Computed values

LDA predicts that the Hg_Cu defect in Sr3Cu2Zn2As4 (P-3m1, no. 164) (1/6 substitution) (remark: doubtful: it includes the strain energy of another functional's geometry) has a substitutional energy of 0.36 eV.
PBEsol+D3 predicts that Br substituting for P in chalcopyrite ZnSiP2 (I-42d) (1 in 16) (remark: doubtful: it includes the strain energy of another functional's geometry) has a substitutional energy of 1.55 eV.